Simulation summary

1. InMg4Ti (Amm2): SevenNet-l3i5 (machine-learned potential) transverse speed of sound in a polycrystal 1.808 km/s, elastic Debye temperature 217.4 K
2. AgAu3Pd20 (I4/mmm): EAM (force field) transverse speed of sound in a polycrystal 1.852 km/s, elastic Debye temperature 252.3 K
3. HfTaFe2Ga10 (I4/mmm): PET-OMat-S (machine-learned potential) transverse speed of sound in a polycrystal 2.520 km/s, elastic Debye temperature 332.4 K
4. Co2Cu5 (R-3m): PBEsol transverse speed of sound in a polycrystal 2.834 km/s, elastic Debye temperature 424.5 K
5. Cs4Se5Te (Cm): PET-OMAD-S+D3(BJ) (machine-learned potential) transverse speed of sound in a polycrystal 1.512 km/s, elastic Debye temperature 155.6 K
6. CoNbSi2Ta (Imm2): HSE06 transverse speed of sound in a polycrystal 3.973 km/s, elastic Debye temperature 547.0 K
7. Ag10CuAu3 (Pm): EAM (force field) transverse speed of sound in a polycrystal 1.619 km/s, elastic Debye temperature 212.7 K
8. IrRuCo2Ni4Al8 (Fmm2): PET-OMat-S (machine-learned potential) transverse speed of sound in a polycrystal 2.714 km/s, elastic Debye temperature 393.0 K
9. Ag8Ce3In4Y (Pm-3m): PET-OMat-S (machine-learned potential) transverse speed of sound in a polycrystal 1.682 km/s, elastic Debye temperature 199.4 K
10. Mo13Nb2Ta (P4/mmm): MACE-MPA-0 (machine-learned potential) transverse speed of sound in a polycrystal 3.198 km/s, elastic Debye temperature 423.2 K
11. CrIr3 (P6_3/mmc): r2SCAN transverse speed of sound in a polycrystal 3.028 km/s, elastic Debye temperature 419.1 K
12. Pb5SnSe4S2 (P2/m): PET-OMat-S (machine-learned potential) transverse speed of sound in a polycrystal 1.789 km/s, elastic Debye temperature 194.0 K